Ba32Y15AgO48F16 [Cm] by r2SCAN meta-GGA → mean atomic volume 19 Å³ per atom